Calculations on a Zn atom (bonded to 4 O; 3.86 Å from the defect) at interstitial H (charge -1; as H on metal; nearest metals Ga at 1.6 Å, Zn at 2.4 Å, In at 2.7 Å, In at 3.3 Å and In at 3.3 Å) in a-In–Ga–Zn–O with cation ratio In:Ga:Zn = 2:1:1 with LAK on r2SCAN geometries (remark: such values missed their lab check; a learned potential made the glass; usually not the lowest form at this charge) yield a quadrupole coupling C_Q of ⁶⁷Zn of 28.5 MHz. Calculations on a Zn atom (bonded to 4 O at 1.91 to 2.02 Å) in amorphous InGaZnO4 of low density (5.53 g/cm³) (defect-free, quenched sample 8) with r2SCAN (remark: such values missed their lab check; a learned potential made the glass) yield a quadrupole coupling C_Q of ⁶⁷Zn of 21.2 MHz and a field-gradient asymmetry η of 0.45. With r2SCAN, we obtain for a Zn atom (bonded to 4 O; to 5 O without the defect; 3.65 Å from the defect) at an O vacancy (charge 0; the missing O was bonded to 2 Ga and 1 Zn; nearest metals Ga at 1.5 Å, Ga at 1.8 Å, Zn at 2.7 Å, Ga at 3.4 Å and Zn at 3.5 Å) in amorphous In-Ga-Zn oxide (In:Ga:Zn = 1:3:2) (remark: such values missed their lab check; a learned potential made the glass) a quadrupole coupling C_Q of ⁶⁷Zn of 13.9 MHz and a field-gradient asymmetry η of 0.18. Calculations on a Zn atom (bonded to 4 O; 2.60 Å from the defect) at interstitial H (charge +1; as a hydroxyl; nearest metals Zn at 2.3 Å, Ga at 2.4 Å, Zn at 2.6 Å, Zn at 2.8 Å and Ga at 3.1 Å) in Ga-Zn-O in the amorphous phase (Ga:Zn at. ratio 2:1) with HSE06 on r2SCAN geometries (remark: such values missed their lab check; a learned potential made the glass; the sign means little, as η is near 1) yield a quadrupole coupling C_Q of ⁶⁷Zn of -16.4 MHz. With LAK on r2SCAN geometries, we obtain for a Zn atom (bonded to 4 O at 1.93 to 2.01 Å) in Ga-Zn-O in the amorphous phase (Ga:Zn at. ratio 1:1) (melt-quench model no. 2, without defects) (remark: such values missed their lab check; a learned potential made the glass) a quadrupole coupling C_Q of ⁶⁷Zn of -14.0 MHz. Calculations on a Zn atom (bonded to 4 O; 2.92 Å from the defect) at interstitial H (charge -1; as a hydroxyl; nearest metals Zn at 2.5 Å, In at 2.6 Å, In at 2.6 Å, Zn at 2.9 Å and Ga at 3.0 Å) in a-In–Ga–Zn–O with cation ratio In:Ga:Zn = 2:2:1 with HSE06 on r2SCAN geometries (remark: such values missed their lab check; a learned potential made the glass; metals trap two of the electrons, and in HSE06 such forms are almost never as stable as charge +1; includes a lasting rearrangement of the glass) yield a quadrupole coupling C_Q of ⁶⁷Zn of 7.1 MHz. Calculations on a Zn atom (bonded to 4 O; 2.48 Å from the defect) at interstitial H (charge -1; as a hydroxyl; nearest metals Ga at 2.3 Å, Zn at 2.4 Å, Zn at 2.5 Å, Zn at 2.5 Å and In at 3.1 Å) in a-In–Ga–Zn–O with cation ratio In:Ga:Zn = 1:1:2 with LAK on r2SCAN geometries (remark: such values missed their lab check; a learned potential made the glass; it may ionize in a larger cell; metals trap two of the electrons, and in HSE06 such forms are almost never as stable as charge +1) yield a quadrupole coupling C_Q of ⁶⁷Zn of -25.1 MHz. Calculations on a Zn atom (bonded to 3 O; to 4 O without the defect; 1.84 Å from the defect) at an O vacancy (charge 0; the missing O was bonded to 3 In and 1 Zn; nearest metals In at 1.5 Å, Zn at 1.8 Å, In at 2.3 Å, In at 2.9 Å and Zn at 3.3 Å) in a-In–Ga–Zn–O with cation ratio In:Ga:Zn = 5:1:6 with r2SCAN (remark: such values missed their lab check; a learned potential made the glass) yield a quadrupole coupling C_Q of ⁶⁷Zn of -19.6 MHz and a field-gradient asymmetry η of 0.83. Calculations on a Zn atom (bonded to 4 O at 1.86 to 2.28 Å) in amorphous In-Ga-Zn oxide (In:Ga:Zn = 1:3:6) (defect-free, quenched sample 1) with r2SCAN with semicore states (remark: such values missed their lab check; a learned potential made the glass) yield a quadrupole coupling C_Q of ⁶⁷Zn of 44.8 MHz. Calculations on a Zn atom (bonded to 4 O; to 5 O without the defect; 2.28 Å from the defect) at an O vacancy (charge 0; the missing O was bonded to 3 In and 2 Zn; nearest metals In at 1.5 Å, Zn at 2.2 Å, Zn at 2.3 Å, In at 2.6 Å and In at 2.6 Å) in In-Zn-O in the amorphous phase (In:Zn at. ratio 1:5) with HSE06 on r2SCAN geometries (remark: such values missed their lab check; a learned potential made the glass) yield a quadrupole coupling C_Q of ⁶⁷Zn of 13.3 MHz. With r2SCAN, we obtain for a Zn atom (bonded to 4 O; 3.58 Å from the defect) at interstitial H (charge -1; as a hydroxyl; nearest metals Ga at 2.5 Å, Ga at 2.6 Å, Ga at 2.6 Å, In at 2.7 Å and Ga at 3.4 Å) in amorphous In-Ga-Zn oxide (In:Ga:Zn = 1:2:1) (remark: such values missed their lab check; a learned potential made the glass; metals trap two of the electrons, and in HSE06 such forms are almost never as stable as charge +1; includes a lasting rearrangement of the glass) a quadrupole coupling C_Q of ⁶⁷Zn of 18.0 MHz and a field-gradient asymmetry η of 0.46. With r2SCAN, we obtain for a Zn atom (bonded to 4 O; 3.37 Å from the defect) at an O vacancy holding one H (charge -1; as H on metal; the missing O was bonded to 1 In and 3 Zn; nearest metals In at 1.4 Å, Zn at 1.8 Å, Zn at 2.1 Å, Zn at 2.7 Å and Zn at 3.3 Å) in In-Zn-O in the amorphous phase (In:Zn at. ratio 1:3) (remark: such values missed their lab check; a learned potential made the glass; it may ionize in a larger cell; metals trap two of the electrons, and in HSE06 such forms are almost never as stable as charge +1) a quadrupole coupling C_Q of ⁶⁷Zn of 18.9 MHz and a field-gradient asymmetry η of 0.68.